First-principles data

[DFT (r2SCAN)] ScPt2B (P6222): Bader partial charge averaged over Sc sites = 1.75 e, Bader partial charge averaged over Pt sites = -1.08 e, Bader partial charge averaged over B sites = 0.42 e
[r²SCAN+rVV10] Rb2BaInSb2 (Pmc21): Bader partial charge averaged over Rb sites = 0.70 e, Bader partial charge averaged over Ba sites = 1.28 e, Bader partial charge averaged over In sites = 0.03 e, Bader partial charge averaged over Sb sites = -1.36 e
[r²SCAN+U] CaV2O4 (P21/c): Bader partial charge averaged over Ca sites = 1.56 e, Bader partial charge averaged over V sites = 1.92 e, Bader partial charge averaged over O sites = -1.35 e
[r²SCAN+rVV10] C13H8AgF3N4O3S2 (P-1): Bader partial charge averaged over Ag sites = 0.64 e, Bader partial charge averaged over C sites = 0.36 e, Bader partial charge averaged over O sites = -1.40 e, Bader partial charge averaged over N sites = -0.99 e, Bader partial charge averaged over H sites = 0.13 e, Bader partial charge averaged over S sites = 1.91 e
[DFT (r2SCAN)] NbV4Ni4P4 (I4/m): Bader partial charge averaged over Nb sites = 0.75 e, Bader partial charge averaged over V sites = 1.08 e, Bader partial charge averaged over Ni sites = -0.10 e, Bader partial charge averaged over P sites = -1.16 e
[DFT (r2SCAN)] Hf2FeCo3 (R-3m): Bader partial charge averaged over Hf sites = 1.39 e, Bader partial charge averaged over Fe sites = -0.41 e, Bader partial charge averaged over Co sites = -0.79 e
[DFT (r2SCAN)] YAu2In2 (Pmmn): Bader partial charge averaged over Y sites = 1.77 e, Bader partial charge averaged over Au sites = -1.24 e, Bader partial charge averaged over In sites = 0.36 e
[DFT (r2SCAN)] Y2Ni2Ga (Immm): Bader partial charge averaged over Y sites = 1.53 e, Bader partial charge averaged over Ni sites = -1.11 e, Bader partial charge averaged over Ga sites = -0.83 e
[DFT (r2SCAN)] YCu2Ga3 (C2/m): Bader partial charge averaged over Y sites = 1.70 e, Bader partial charge averaged over Cu sites = -0.52 e, Bader partial charge averaged over Ga sites = -0.22 e
[r²SCAN+rVV10] C3H10HgI3N (P21/c): Bader partial charge averaged over N sites = -1.08 e, Bader partial charge averaged over H sites = 0.11 e, Bader partial charge averaged over Hg sites = 0.43 e, Bader partial charge averaged over C sites = 0.24 e, Bader partial charge averaged over I sites = -0.40 e
[DFT (r2SCAN)] Sr2Ag2IrO6 (C2/m): Bader partial charge averaged over Ag sites = 0.55 e, Bader partial charge averaged over Sr sites = 1.63 e, Bader partial charge averaged over Ir sites = 2.23 e, Bader partial charge averaged over O sites = -1.10 e
[r²SCAN+rVV10] Ag2SiF7 (C2/c): Bader partial charge averaged over Ag sites = 1.08 e, Bader partial charge averaged over Si sites = 3.42 e, Bader partial charge averaged over F sites = -0.80 e
[DFT (r2SCAN)] Co3Ni2Ir2 (C2/m): Bader partial charge averaged over Co sites = 0.34 e, Bader partial charge averaged over Ni sites = 0.13 e, Bader partial charge averaged over Ir sites = -0.64 e
[DFT (r2SCAN)] ScHfRuRh (P4mm): Bader partial charge averaged over Sc sites = 1.56 e, Bader partial charge averaged over Hf sites = 1.61 e, Bader partial charge averaged over Ru sites = -1.61 e, Bader partial charge averaged over Rh sites = -1.55 e
[r²SCAN+rVV10] C3H14N2O11S2U (P-1): Bader partial charge averaged over N sites = -1.14 e, Bader partial charge averaged over H sites = 0.34 e, Bader partial charge averaged over U sites = 3.13 e, Bader partial charge averaged over C sites = 0.19 e, Bader partial charge averaged over O sites = -1.30 e, Bader partial charge averaged over S sites = 4.08 e
[r²SCAN+rVV10] Cu2SnTe3 (Imm2): Bader partial charge averaged over Cu sites = 0.20 e, Bader partial charge averaged over Sn sites = 0.73 e, Bader partial charge averaged over Te sites = -0.38 e
[DFT (r2SCAN)] Y5RhPt2 (Pbam): Bader partial charge averaged over Y sites = 1.54 e, Bader partial charge averaged over Rh sites = -2.68 e, Bader partial charge averaged over Pt sites = -2.52 e
[DFT (r2SCAN)] Co2NiCu (P4mm): Bader partial charge averaged over Co sites = 0.07 e, Bader partial charge averaged over Ni sites = -0.10 e, Bader partial charge averaged over Cu sites = -0.04 e
[DFT (r2SCAN)] BaAu3As (I4mm): Bader partial charge averaged over Ba sites = 1.41 e, Bader partial charge averaged over Au sites = -0.42 e, Bader partial charge averaged over As sites = -0.15 e
[r²SCAN+rVV10] C15H18Cl2S2 (C2/c): Bader partial charge averaged over C sites = -0.05 e, Bader partial charge averaged over H sites = 0.05 e, Bader partial charge averaged over S sites = 0.23 e, Bader partial charge averaged over Cl sites = -0.33 e
[DFT (r2SCAN)] ZrRh3Ga2 (P-3m1): Bader partial charge averaged over Zr sites = 1.69 e, Bader partial charge averaged over Rh sites = -0.86 e, Bader partial charge averaged over Ga sites = 0.44 e
[r²SCAN+rVV10] C10H6N2O4S2 (P21/c): Bader partial charge averaged over C sites = 0.62 e, Bader partial charge averaged over H sites = 0.07 e, Bader partial charge averaged over O sites = -1.20 e, Bader partial charge averaged over N sites = -1.30 e, Bader partial charge averaged over S sites = 0.36 e
[DFT (r2SCAN)] CaYPd6 (P4/mmm): Bader partial charge averaged over Ca sites = 1.33 e, Bader partial charge averaged over Y sites = 1.75 e, Bader partial charge averaged over Pd sites = -0.51 e
[r²SCAN+rVV10] C6H24Br2N4O2 (P21/c): Bader partial charge averaged over C sites = 0.32 e, Bader partial charge averaged over H sites = 0.28 e, Bader partial charge averaged over O sites = -1.26 e, Bader partial charge averaged over N sites = -1.14 e, Bader partial charge averaged over Br sites = -0.74 e
[r²SCAN+U] SrV2O4 (Pmmn): Bader partial charge averaged over Sr sites = 1.62 e, Bader partial charge averaged over V sites = 1.90 e, Bader partial charge averaged over O sites = -1.36 e
[DFT (r2SCAN)] Sr2Pt3O9 (I23): Bader partial charge averaged over Sr sites = 1.69 e, Bader partial charge averaged over Pt sites = 1.75 e, Bader partial charge averaged over O sites = -0.96 e
[r²SCAN+rVV10] KCdAsBr6 (P312): Bader partial charge averaged over K sites = 0.85 e, Bader partial charge averaged over Cd sites = 1.10 e, Bader partial charge averaged over As sites = 1.08 e, Bader partial charge averaged over Br sites = -0.51 e
[DFT (r2SCAN)] Y5Ru2Ga (I4/mcm): Bader partial charge averaged over Y sites = 1.37 e, Bader partial charge averaged over Ru sites = -2.31 e, Bader partial charge averaged over Ga sites = -2.21 e
[DFT (r2SCAN)] BaSr3Zn (C2/m): Bader partial charge averaged over Ba sites = 0.65 e, Bader partial charge averaged over Sr sites = 0.67 e, Bader partial charge averaged over Zn sites = -2.39 e
[DFT (r2SCAN)] ScIr6Ga5 (Immm): Bader partial charge averaged over Sc sites = 1.60 e, Bader partial charge averaged over Ir sites = -0.96 e, Bader partial charge averaged over Ga sites = 0.83 e
[r²SCAN+rVV10] Hg3Po2Br2 (I213): Bader partial charge averaged over Hg sites = 0.28 e, Bader partial charge averaged over Po sites = 0.21 e, Bader partial charge averaged over Br sites = -0.62 e
[r²SCAN+rVV10] BaAsSe3 (P21/c): Bader partial charge averaged over Ba sites = 1.49 e, Bader partial charge averaged over As sites = 0.49 e, Bader partial charge averaged over Se sites = -0.66 e